{"compound": "Na2SnO3", "space_group": "C2/c, monoclinic", "method": "DFT (r2SCAN)", "calculated bandgap energy [eV]": 2.6}
{"compound": "Sn2GeSTe2", "space_group": "P3m1, trigonal", "method": "DFT (r2SCAN)", "cell parameter a [Å]": 4.251, "unit-cell parameter c [Å]": 11.06, "ρ_calc [g/cm3]": 5.731, "mean NN distance [Å]": 2.861, "shortest S–neighbor distance in the first coordination shell [Å]": 2.748, "longest S–X distance (X = first-shell neighbor) [Å]": 3.119}
{"compound": "RbTcF6", "space_group": "Fm-3m, cubic", "method": "DFT (PBEsol)", "remark": "without LO-TO splitting", "ω_max(Γ) [cm⁻¹]": 660}
{"compound": "WSTe", "space_group": "P-3m1, trigonal", "method": "r²SCAN+D3(BJ)", "volume per atom [Å3/atom]": 21}